crystal	symmetry	theory	calculated band gap [eV]
Sr2IrNiO6	I4/m	GGA-PBEsol	0.00